DFT results

When ordered InP0.8As0.2(11-20) (R-3m, #166) (film 7.7 angstroms in thickness) is calculated with r2SCAN+SOC, the workfunction is 4.88 eV. We ran r2SCAN+SOC on Hf2Ta3Si4(010) (P2_1/c, #14) (film 10.2 angstroms in thickness) and found that its workfunction is 3.69 eV. We ran GGA-PBEsol on the (100) surface of TiRh2Al (I4/mmm) (4.1 Å film) and found that its workfunction is 4.49 eV. We ran SG4 on Ba2PtPd(010) (P2_1/m, #11) (film 6.9 angstroms in thickness) and found that its workfunction is 2.51 eV. We ran GGA-PBEsol on the (11-20) surface of Ru5Ni3 (P-6m2) (5.3 Å film) and found that its workfunction is 4.53 eV. When Nb5Ir4Pd(101) (P4/mmm, #123) (film 8.4 angstroms in thickness) is calculated with r2SCAN+SOC, the workfunction is 4.12 eV. When LaCoBC(100) (P4/nmm, #129) (film 9.3 angstroms in thickness) is calculated with HISS (remark: doubtful), the workfunction is 2.83 eV. When a (110) film of MnPtCuAl (about 11 Å thick, with indium in place of the outermost aluminum) is calculated with vdW-DF-cx, the workfunction is 4.36 eV. We ran r2SCAN+SOC on La2WMoC3(010) (Cm, #8) (film 8.5 angstroms in thickness) and found that its workfunction is 2.83 eV. We ran GGA-PBEsol on the (111) surface of USn3 (Pm-3m) (5.2 Å film) (remark: not the ground state) and found that its workfunction is 4.09 eV. We ran HSE12s on TaPd5Al4(101) (P4/mmm, #123) (film 11.6 angstroms in thickness) and found that its workfunction is 4.29 eV. We ran r²SCAN on a (100) film of ZrNb2C2 (slab thickness of about 10 Å, surface indexed in the ordered cell) and found that its workfunction is 3.39 eV.